Computed values

With r2SCAN+rVV10, we obtain for Bi2SnY4 in I-42d an Y–Sn nearest-neighbor distance of 3.07 Å and an Y–Bi nearest-neighbor distance of 3.13 Å.
Calculations on SnCo6Zr12 in Im-3 with DFT (r2SCAN) yield a Zr–Co nearest-neighbor distance of 2.38 Å and a Zr–Sn nearest-neighbor distance of 3.21 Å.
Calculations on Zn4AgPt3Sr2 in P-4m2 with DFT (r2SCAN) yield a Pt–Zn nearest-neighbor distance of 2.51 Å, an Ag–Zn nearest-neighbor distance of 2.58 Å and a Sr–Pt nearest-neighbor distance of 3.31 Å.
With r2SCAN+U, we obtain for FeMgRbF6 in Imma a Fe–F nearest-neighbor distance of 1.92 Å, a Mg–F nearest-neighbor distance of 1.93 Å and a Rb–F nearest-neighbor distance of 2.89 Å.
With DFT (r2SCAN), we obtain for Cu3PtLa2 in Fmmm a distance between nearest copper atoms of 2.43 Å, a Pt–Cu nearest-neighbor distance of 2.56 Å, a La–Cu nearest-neighbor distance of 3.13 Å and a La–Pt nearest-neighbor distance of 3.13 Å.
With DFT (r2SCAN), we obtain for ScCr2GeS6 in R3 a Cr–S nearest-neighbor distance of 2.39 Å, a Ge–S nearest-neighbor distance of 2.49 Å and a Sc–S nearest-neighbor distance of 2.54 Å.
With DFT (r2SCAN), we obtain for Bi4PtRh2 in Fdd2 a Rh–Bi nearest-neighbor distance of 2.70 Å and a Pt–Bi nearest-neighbor distance of 2.74 Å.
With DFT (r2SCAN), we obtain for Sc4RuBi in C2/c a Sc–Ru nearest-neighbor distance of 2.67 Å and a Sc–Bi nearest-neighbor distance of 3.08 Å.